At the r2SCAN+rVV10 level, Zr2IBr3 [P21/m] shows a formation energy from the elements of -1.37 eV/atom.
According to r2SCAN, LaSmAl [Pnma, No. 62] has a cell volume per atom of 29.6 Å3/atom.
At the r2SCAN+U level, barium ferrate (BaFeO₄) [Pnma, No. 62] shows a theoretical density of 4.69 g/cm³ and a formation energy with respect to competing phases of 122 meV atom⁻¹.
At the r2SCAN+rVV10 level, Tl3PbXeF5 [P4/nmm] shows a magnetic moment per atom of 0.00 μB/atom.